First-principles data

LaPt₂Ag₃ [P6/mmm] by HSE12s => near-Fermi-level density of states (DOS, window half-width ≈ 0.4 eV) 0.298 states/eV per atom
TiMoS4 [P-6m2], Nb substituting for Ti, 25% Nb by MS2 (remark: doubtful: the average over energy may be far from the value at the Fermi level itself, and can even change the other way) => near-Fermi-level density of states (DOS, window half-width ≈ 0.4 eV) 0.312 states/eV per atom
HfRhPtZn [I4̄m2], neutral Pt-on-Zn antisite defect (PtZn), supercell of 32 atoms by r2SCAN+SOC => near-Fermi-level density of states (DOS, window half-width ≈ 0.4 eV) 0.298 states/eV per atom
TiMo₃S₈ [Pmm2] by DFT (PBEsol) => near-Fermi-level density of states (DOS, window half-width ≈ 0.4 eV) 0.316 states/eV per atom
Ba₂SrIn [I4̄] by DFT (PBEsol) => near-Fermi-level density of states (DOS, window half-width ≈ 0.4 eV) 1.346 states/eV per atom, polycrystalline shear modulus in the Voigt-Reuss-Hill approximation 3.70 GPa, Hill Young's modulus EH 10.29 GPa, elastic stiffness coefficient c11 17.11 GPa, elastic stiffness coefficient c12 15.31 GPa, elastic stiffness coefficient c13 13.43 GPa
Co21B6Sn2 [Fm-3m] by r2SCAN meta-GGA => near-Fermi-level density of states (DOS, window half-width ≈ 0.4 eV) 0.919 states/eV per atom, spin polarization near the Fermi level -55.84 %, largest single-site spin moment (m_max) 2.093 μB
ZrCuGe [Pnma] by DFT-LDA => near-Fermi-level density of states (DOS, window half-width ≈ 0.4 eV) 0.449 states/eV per atom
SrCa5Zn6 [C2/m], neutral Ca vacancy (site 3 of 3), 36-atom cell by r2SCAN meta-GGA => near-Fermi-level density of states (DOS, window half-width ≈ 0.4 eV) 0.703 states/eV per atom